Task: estimate the WC result for CrRh₃ (Pm3̄m, #221).
Answer: magnetic moment 0.31 μ_B/atom

Task: estimate the PBEsol result for MgFeNi2C (P4/mmm) (-1.5% uniaxial strain along [100], other dimensions held).
Answer: magnetic moment 0.02 μ_B/atom

Task: estimate the TM result for CrFe2Ir9 (P-3m1).
Answer: magnetic moment 0.62 μ_B/atom

Task: estimate the r²SCAN result for Fe₂GaB₂ (Cmmm, #65).
Answer: magnetic moment 0.61 μ_B/atom

Q: What does PBEsol give for ErPdCu₄ (F4̄3m, #216)?
A: The magnetic moment is 0.43 μ_B/atom.

Task: estimate the r²SCAN+rVV10 result for CoMo₃ (Immm, #71) (under uniaxial strain of +0.5% in the [001] direction).
Answer: magnetic moment 0.54 μ_B/atom

Q: What does r²SCAN give for CoAl₇ (Fm3̄m, #225) (using the CoPd₇ cell parameters)?
A: The magnetic moment is 0.03 μ_B/atom.

Task: estimate the r²SCAN+SOC result for CoRhFeGa (Pmmm, #47).
Answer: magnetic moment 1.23 μ_B/atom